{"formula": "hydroxylated (101) surface of α-cristobalite SiO₂, 4.9 OH nm⁻², all single silanols", "case": "reaction O-H* + SiMe3(OMe) → O-SiMe2(OMe)* + CH4 (first ligand exchange), lateral cell area of 1.63 nm²", "xc": "rev-vdW-DF2//r²SCAN+rVV10", "remark": "not checked against measurements", "adsorption energy before reaction, E(adsorbed) − E(separated) [eV]": -0.75, "reaction energy after desorption of the gaseous product, relative to the separated reactants [eV]": -1.77, "pre-desorption reaction energy, from separated reactants to adsorbed products [eV]": -1.93, "energy of desorption of the gaseous product [eV]": 0.15}
{"formula": "otherwise H-covered Si(001)-(2×1) with SB steps (nonrebonded)", "case": "reaction SiH2(g) → SiH2* (addition to dangling bonds; the Si atom bridges the two sites) at two neighbouring atoms of a step's edge (bare Si and bare Si), lateral cell area of 4.73 nm²", "xc": "rev-vdW-DF2//r²SCAN+rVV10", "remark": "not checked against measurements; a structure isn't fully relaxed; its electronic state is in doubt; one of the step's bonds has already formed", "adsorption energy before reaction, E(adsorbed) − E(separated) [eV]": -2.52}